At the DFT-r2SCAN level, Y-site Sb in 2H-YCuO2 [P6_3/mmc] (substitution level 1/8) shows a substitution energy of 7.33 eV. According to DFT-PBEsol, the (100) surface of NiAsS [Pca21] (11.2 Å film) has an E_vac − E_F of 5.00 eV.